Computed values

According to r2SCAN+rVV10, amorphous Al69Zr17Mg14 oxide (remark: a learned potential made the glass) has a mass density ρm of 3.611 g/cm³, a Young's modulus (Y) of 136.663 GPa, an avg. CN of cations of 4.860, a mean nearest-neighbour bond distance of 1.906 angstrom and an energy of formation ΔEf of -3.265 eV per atom.

According to r2SCAN+rVV10, amorphous germanium-tellurium-selenium (14 at.% Ge, 36 at.% Te and 50 at.% Se) (remark: a learned potential made the glass) has a dens. of 4.81 g/cm³.

According to r2SCAN+rVV10, a-Si-B-Al-O (cation ratio Si:B:Al = 62:31:7) (remark: a learned potential made the glass) has a mass density ρm of 2.172 g/cm³, a Young's modulus (Y) of 55.088 GPa, an avg. CN of cations of 3.693, a mean nearest-neighbour bond distance of 1.562 angstrom and an energy of formation ΔEf of -2.847 eV per atom.

At the r2SCAN+rVV10 level, a-Zr-Nb-La-O (cation ratio Zr:Nb:La = 69:19:12) (remark: a learned potential made the glass) shows a mass density ρm of 5.498 g/cm³, a Young's modulus (Y) of 119.875 GPa, an avg. CN of cations of 6.472, a mean nearest-neighbour bond distance of 2.157 angstrom and an energy of formation ΔEf of -3.527 eV per atom.

At the r2SCAN+rVV10 level, a-Hf27.5Y11.8O36.4N24.3 (remark: a learned potential made the glass) shows a dens. of 8.39 g/cm³.

According to r2SCAN+rVV10, amorphous arsenic-selenium (22 at.% As and 78 at.% Se) (remark: a learned potential made the glass) has a mass density ρm of 4.290 g/cm³, a Young's modulus (Y) of 12.529 GPa, a CN_avg of 2.217, a mean nearest-neighbour bond distance of 2.399 angstrom and an energy of formation ΔEf of 0.022 eV per atom.

At the r2SCAN+rVV10 level, amorphous antimony-tellurium (43 at.% Sb and 57 at.% Te) (remark: a learned potential made the glass) shows a dens. of 5.87 g/cm³.

At the r2SCAN+rVV10 level, a-Al-Ti-Hf-O (cation ratio Al:Ti:Hf = 45:30:25) (remark: a learned potential made the glass) shows a dens. of 5.24 g/cm³.